* cubic In<sub>2</sub>O<sub>3</sub>, Sn<sub>In</sub>-N<sub>O</sub> associate, charge 0, C1 symmetry: HSE06 at r2SCAN's lattice nitrogen–tin bond distance in the defect center 2.067 Å